Calculated properties

1. BaPdSiGe₂ in I4mm: PET-OMat-S (machine-learned potential) formation energy -0.52 eV/atom
2. ScInSe₂O₆F₂ in Pm: SevenNet-0 (machine-learned potential) lowest optical phonon at the zone centre (negative if imaginary) 54.98 cm⁻¹
3. Mg₆Te₅S in Pm: EV93 mean electronic relative permittivity 4.932, long-wavelength refractive index (mean over directions) 2.221
4. LaSnSbO₆ in P312: GGA-PBEsol calculated band gap 3.25 eV